DFT results

Li1 O6 Ra2 Re1 (space group Fm-3m) by PET-MAD-S 1.6 (machine-learned potential) → volume 13.7 Å³ per atom
H1 S1 Sc1 Se1 (space group Cmc2_1), +1% equibiaxial strain in (010) by PET-MAD-S 1.6+D3(BJ) (machine-learned potential) → volume 21.9 Å³ per atom
CsCoO2 (space group Fd-3m) by r2SCAN+rVV10 → volume 18.7 Å³ per atom
Ag1 In1 Mg1 Ru1 (space group P-42m) by r²SCAN → volume 16.9 Å³ per atom